Computed values

PET-OMat-S (machine-learned potential) predicts that Y2Se3 [R-3c] has a bulk modulus of 58 GPa.
r2SCAN+D3(BJ) gives an atomically thin sheet of antimony triselenide [P2₁/c] (2 monolayers) a hole mass (harmonic mean over directions) of 0.436 m_e.